Calculated properties

When TaSi2C3 in P3m1 is calculated with MACE-MPA-0 (machine-learned potential), the bulk modulus B0 is 191 GPa.

We ran SevenNet-l3i5 (machine-learned potential) on trigonal P6 Re1 V3 W2 in P-31m, no. 162 and found that its bulk modulus B0 is 185 GPa.

When SiPtO4 in Cmmm is calculated with MACE-MPA-0 (machine-learned potential) (remark: doubtful: the cell is unstable against strain in DFT), the bulk modulus B0 is 249 GPa.

When tetragonal Cu1 Ga1 Sc2 in P4/mmm, no. 123 is calculated with PET-OMAD-S (machine-learned potential), the bulk modulus B0 is 85 GPa.

We ran PET-OMAD-S (machine-learned potential) on orthorhombic Al2 Ir1 Pt1 in Cmme, no. 67 and found that its bulk modulus B0 is 199 GPa.

We ran r2SCAN on tetragonal Al1 Ir2 Mo1 in P4/mmm, no. 123 and found that its bulk modulus B0 is 291 GPa.

We ran EAM (force field) on orthorhombic Ag2 Au1 Cu5 in Cmmm, no. 65 (remark: doubtful: it relaxed to a cell whose proportions differ from the given one's by over 8%) and found that its bulk modulus B0 is 132 GPa.

We ran PBEsol on tetragonal Ag2 Rh1 in I4/mmm, no. 139 and found that its bulk modulus B0 is 160 GPa.

We ran PBEsol on tetragonal In2 Lu3 Y1 Zn2 in I4mm, no. 107 and found that its bulk modulus B0 is 71 GPa.

We ran SevenNet-0 (machine-learned potential) on tetragonal Hf4 Ru1 V1 in P4/mmm, no. 123 (remark: not the ground state) and found that its bulk modulus B0 is 109 GPa.

When hexagonal ordered LaZn₀.₅Cd₁.₅ in P-6m2, no. 187 is calculated with HSE06, the bulk modulus B0 is 46 GPa.

When tetragonal O8 Ta1 Ti2 Y1 in I-4m2, no. 119 is calculated with PET-OMat-S+D3(BJ) (machine-learned potential), the bulk modulus B0 is 190 GPa.